DFT results

free-standing ZrO2 slab (parent phase: polar orthorhombic Pca21, orientation: (111), cation layers: 5), polar axis c, with 4 × (O replaced by 2 F) on each face per 46 Å² cell by PBEsol on r²SCAN+rVV10 geometries (remark: not checked against measurements) -> vacuum level offset ΔE_vac (positive polar face minus negative polar face) -0.34 eV
free-standing Hf0.5Zr0.5O2 slab (parent phase: polar orthorhombic Pca21, orientation: (111), cation layers: 2), polar axis c, Hf and Zr in alternate planes, with 4 H2O taken up on each face and 1 × (H⁺ taken off on the positive face and H⁺ added on the negative face) per 45 Å² cell by r²SCAN+rVV10 (remark: not checked against measurements; some molecules are loosely bound and turn easily; sensitive to the arrangement of H) -> vacuum level offset ΔE_vac (positive polar face minus negative polar face) 0.77 eV